Calculated properties

compound, case, theory, remark, apparent activation energy relative to the separated reactants [eV], "E_TS − E_IS, with the adsorbed state as initial state (IS) [eV]", "final-state energy with products adsorbed, relative to reactants at infinite separation [eV]", "overall reaction energy, separated reactants to separated products [eV]"
a-SiO2 (4.1 OH/nm²), "reaction [C4H7O2]* + MoCl5 → Cl* + [C4H7O2]MoCl4 at a full inhibitor layer of butanoic acid (bound by nPrCOOH + OH* → C4H7O2* + H2O; 3.4 per nm²), less one molecule per cell,, slab cell with a surface area of 1.45 nm²", HSE06-D3(BJ)//r2SCAN+rVV10, not checked against measurements; one patch of a glass that a learned potential made; the slab has a lower form, 0.79, 1.98, -0.79, 0.24